CuScSe2 in P4/mmm | PBEsol | Debye temperature derived from elastic moduli 293.3 K